Computed values

AuAgCl6 (R-3), -0.5% biaxial strain in the (0001) plane by DD-PBE0 (remark: doubtful: the step to a band edge, which was taken from another method's bands, may not hold here) → calculated band gap 1.3 eV
Hg2Be2Se3Te (R3m) by PBEsol → calculated band gap 0.0 eV
BiSbV2O8 (P2) by HISS+SOC → calculated band gap 3.9 eV
SnSiSe3 (P21/c) by HSE06 → calculated band gap 2.3 eV
La2SmO4Br (P4/mmm) by HSE06 → calculated band gap 0.0 eV
Ca2SiTe4 (I-42m) by DD-RSH-CAM → calculated band gap 2.8 eV
CuRu2Mo3 (P4/mmm) by HSE12 → calculated band gap 0.0 eV
GaPt2CaSr (Imm2), -1.5% biaxial strain in the (010) plane by HSE06 → calculated band gap 0.0 eV
ZrTiS4 (P-3m1), -1.5% biaxial strain in the (0001) plane by MGGAC → calculated band gap 0.7 eV
BiSbSeTe2 (C2/m) by LDA (remark: doubtful: the gap is so narrow that the bands may be crossed or inverted) → calculated band gap 0.1 eV
Zn3BeSe2Te2 (Pmm2) by HSE12s → calculated band gap 2.4 eV
CS2 (Cmce) by SOGGA → calculated band gap 3.3 eV
ThCdK2Te2S2 (P2/m) by WC → calculated band gap 1.0 eV
CsRbKIrBr6 (F-43m) by HSE06 → calculated band gap 3.0 eV
Na2Li2SnO4 (C2/m), +3% uniaxial strain along [100] by r2SCAN+D3(BJ) → calculated band gap 2.7 eV
Sr5CaAs4 (P-3m1) by HSE06 → calculated band gap 1.4 eV
Zn3BeSe4 (Pm) by HSE06 → calculated band gap 2.9 eV
C (R-3m), +3.6% uniaxial strain along [0001] by rVV10 → calculated band gap 0.0 eV; vs experiment: unstrained C (diamond, Fd-3m): band gap = 5.6 eV (0 K)
ZrPdGe (P-62m) by PBEsol → calculated band gap 0.0 eV
AlGaZnSeS2Te (P1) by HISS → calculated band gap 2.9 eV
AgPtW (P4/nmm), -2.4% biaxial strain in the (001) plane by TM → calculated band gap 0.0 eV
LiKTe (Pnma) by r2SCAN+rVV10 → calculated band gap 3.2 eV
In4Zn4Sr3Ba (Pm) by r2SCAN+SOC → calculated band gap 0.0 eV
Rh3P2 (P-4m2) by HSE06 → calculated band gap 0.0 eV
Zn3BeS4 (P-43m) by BEEF-vdW → calculated band gap 2.8 eV
corundum-type Ga2O3, +4.5% uniaxial strain along [1-100] by HSE06 → calculated band gap 4.3 eV; vs experiment: unstrained Ga2O3 (α, corundum, R-3c): band gap = 5.1 eV
RuCoAl2 (Fm-3m) by optB88-vdW → calculated band gap 0.0 eV
Mg3BN3 (P63/mmc), +1.6% biaxial strain in the (10-10) plane by AM05 → calculated band gap 1.5 eV
CaSrSb4 (P-1), +1% biaxial strain in the (001) plane by mBEEF → calculated band gap 0.0 eV
CdGa4P4Se (R3m), on the lattice of CdGa4As4Se by PBEsol → calculated band gap 0.6 eV
GaCr2B (P63/mmc) by PBEsol → calculated band gap 0.0 eV
SrPdAuAg (I-4m2), on the lattice of CaPdAuAg by HSE12s → calculated band gap 0.0 eV